{"formula": "rhombohedral ordered HgS0.6Se0.2Te0.2", "sg": "R3m", "xc": "SevenNet-l3i5 (machine-learned potential)", "remark": "without LO-TO splitting", "highest zone-center phonon [cm⁻¹]": 200}